Experimentally, undoped CdSnO3 (ilmenite, R-3) has a band gap of 3.07 eV. At the TASK level, Sb substituting for Cd in ilmenite CdSnO3 [R-3] (1 in 8) shows a calculated widest DOS gap near the Fermi level EF of 2.033 eV and a calculated HOMO-LUMO energy gap ΔEHL of 0.000 eV.